Simulation summary

Neutral interstitial Cs in PdCsO6I (P312, trigonal) (periodic cell with 27 atoms) was studied in DFT (PBEsol), where its net spin moment of the cell equals 0.988 μB and its largest spin moment on one atom equals 0.206 μB.

Within HSEsol, Zn replacing Co in hexagonal Co3N (on 1 of 18 sublattice sites) is found to have a net spin moment of the cell of 23 μB and a largest spin moment on one atom of 1.664 μB.

Within DFT (PBEsol), a neutral La-on-Hf antisite in NaLaHf2O6 (Imm2) (30-atom cell) is found to have a net spin moment of the cell of 0.999 μB and a largest spin moment on one atom of 0.191 μB.

A neutral Sr vacancy (site 1 of 2) in LaSr2NaS4 (P2/m, monoclinic) (periodic cell with 32 atoms) was studied in PBEsol+D3(BJ) (remark: doubtful: the moment doesn't fit the electron count, so bands are partly filled on this k-mesh), where its net spin moment of the cell equals 1.41 μB and its largest spin moment on one atom equals 0.339 μB.